Computed values

DFT-PBEsol gives UPAs (space group P4/nmm) a lattice constant a of 3.812 Å, a c-axis length of 7.787 Å, a density ρ of 10.10 g/cm^3, an average nearest-neighbor distance ⟨dNN⟩ of 2.715 Å and a minimum interatomic distance of 2.695 Å.

DFT-HSE06 predicts that a 2D sheet of ZnIn2Se4 has a theoretical highest occupied to lowest unoccupied eigenvalue gap of 0.346 eV.